Simulation summary

Crystal  System  Theory  Remark  ¹⁷O quadrupolar coupling constant C_Q [MHz]  EFG asymmetry parameter η
amorphous InGaZnO4  O atom (bonded to 1 In, 2 Ga and 1 Zn; 3.65 Å from the defect) at interstitial H (charge +1; as a hydroxyl; nearest metals In at 2.4 Å, In at 2.6 Å, Ga at 2.9 Å, In at 3.0 Å and Ga at 3.1 Å)  r²SCAN  such values missed their lab check; a learned potential made the glass  2.87  0.83